Computed values

MACE-MPA-0 (machine-learned potential) gives AgNb₅ [Cmmm, #65] (ε_[100] = +3%, uniaxial) a total energy per atom referenced to zero strain of 5.090 meV/atom and an axial stress under uniaxial loading (tensile positive) of 3.074 GPa.

LDA gives B₄P₃Sb [P3m1, #156] (ε_[11̄00] = +1%, uniaxial) a total energy per atom referenced to zero strain of 1.332 meV/atom and an axial stress under uniaxial loading (tensile positive) of 3.230 GPa.

r²SCAN+D3(BJ) gives GeS2 [P42/nmc] (+3.6% shear strain between [100] and [001]) a total energy per atom referenced to zero strain of 1.074 meV/atom and a σ_shear of 0.458 GPa.

PET-OMat-S+D3(BJ) (machine-learned potential) gives InAl4PAs4 [R3m] (+1% biaxial strain in the (0001) plane) a total energy per atom referenced to zero strain of 2.134 meV/atom and an avg. in-plane stress (+ = tension) of 1.453 GPa.

r²SCAN predicts that OZn [F4̄3m, #216] (ε_[001] = +4.5%, uniaxial) has a total energy per atom referenced to zero strain of 4.734 meV/atom and an axial stress under uniaxial loading (tensile positive) of 2.999 GPa.

rev-vdW-DF2 gives InS [R3m, #160] (-3.6% equibiaxial strain in (0001)) a total energy per atom referenced to zero strain of 21.19 meV/atom and an avg. in-plane stress (+ = tension) of -3.651 GPa.

PET-OMAD-S (machine-learned potential) predicts that ordered Ga₀.₂Al₀.₈N [I4/m, #87] (ε_[001] = +1.5%, uniaxial) has a total energy per atom referenced to zero strain of 1.860 meV/atom and an axial stress under uniaxial loading (tensile positive) of 4.482 GPa.

GGA-PBEsol gives ScInAl2N4 [C2/m] (+1.6% biaxial strain in the (100) plane) a total energy per atom referenced to zero strain of 7.994 meV/atom and an avg. in-plane stress (+ = tension) of 7.938 GPa.

r²SCAN+rVV10 gives Hg₂S₂Te₃Zn₃ [R3m, #160] (-0.5% equibiaxial strain in (101̄0)) a total energy per atom referenced to zero strain of 0.336 meV/atom and an avg. in-plane stress (+ = tension) of -0.413 GPa.

LDA predicts that ordered Cs₁.₅Rb₀.₅Te [P4̄m2, #115] (-1.5% equibiaxial strain in (001)) has a total energy per atom referenced to zero strain of 1.489 meV/atom and an avg. in-plane stress (+ = tension) of -0.299 GPa.

rigid-ion Morse (force field) gives GeMgO₃ ilmenite (-3% equibiaxial strain in (101̄0)) a total energy per atom referenced to zero strain of 21.07 meV/atom and an avg. in-plane stress (+ = tension) of -11.85 GPa.

PET-OMat-S (machine-learned potential) predicts that CuGeP₂ [I4̄2d, #122] (+2% (001) biaxial strain, out-of-plane dimension fixed) has a total energy per atom referenced to zero strain of 8.097 meV/atom and an avg. in-plane stress (+ = tension) of 3.260 GPa.

r²SCAN gives ordered Sc₀.₇₅Ga₀.₂₅N [Cmmm, #65] (-1.5% equibiaxial strain in (010)) a total energy per atom referenced to zero strain of 6.685 meV/atom and an avg. in-plane stress (+ = tension) of -6.604 GPa.

HSE06 gives CGe₂Si₃ [I4̄m2, #119] (ε_[110] = -3.6%, uniaxial) a total energy per atom referenced to zero strain of 10.40 meV/atom and an axial stress under uniaxial loading (tensile positive) of -5.277 GPa.

r²SCAN+D3(BJ) gives In2TeS4 [C2/m] (-0.75% biaxial strain in the (001) plane) a total energy per atom referenced to zero strain of 0.442 meV/atom and an avg. in-plane stress (+ = tension) of -0.370 GPa.

LDA gives BiBr₃ [C2/m, #12] (+1% equibiaxial strain in (001)) a total energy per atom referenced to zero strain of 0.624 meV/atom and an avg. in-plane stress (+ = tension) of 0.314 GPa.

PET-OMAD-S (machine-learned potential) predicts that CaRh₄Sn₄Sr [Cmmm, #65] (+3% strain along [001], no Poisson relaxation) has a total energy per atom referenced to zero strain of 7.690 meV/atom and an axial stress under uniaxial loading (tensile positive) of 3.564 GPa.

HSE06 gives CGe₄Sn₃ [P3m1, #156] (ε_[0001] = +2%, uniaxial) a total energy per atom referenced to zero strain of 4.462 meV/atom and an axial stress under uniaxial loading (tensile positive) of 2.898 GPa.

PET-OMat-S (machine-learned potential) predicts that Zn3S2Te [I-4m2] (+1.2% biaxial strain in the (001) plane) has a total energy per atom referenced to zero strain of 1.489 meV/atom and an avg. in-plane stress (+ = tension) of 0.853 GPa.

Hartree-Fock+SOC predicts that PTa [I4₁md, #109] (-0.8% equibiaxial strain in (001)) has a total energy per atom referenced to zero strain of 3.309 meV/atom and an avg. in-plane stress (+ = tension) of -4.461 GPa.

HSE06 gives CdO₆PtSn₂ [Cmmm, #65] (ε_[001] = +1.5%, uniaxial) a total energy per atom referenced to zero strain of 2.171 meV/atom and an axial stress under uniaxial loading (tensile positive) of 3.728 GPa.

r²SCAN predicts that BiGaMg₂O₆ [R3, #146] (-1.5% equibiaxial strain in (101̄0)) has a total energy per atom referenced to zero strain of 4.694 meV/atom and an avg. in-plane stress (+ = tension) of -4.649 GPa.

Stillinger-Weber (force field) gives Cd5S2Se3 [R3m] (+1% biaxial strain in the (0001) plane) a total energy per atom referenced to zero strain of 2.004 meV/atom and an avg. in-plane stress (+ = tension) of 1.193 GPa.

r²SCAN gives RuIn3 [P42/mnm] (+1.2% biaxial strain in the (110) plane) a total energy per atom referenced to zero strain of 3.503 meV/atom and an avg. in-plane stress (+ = tension) of 2.043 GPa.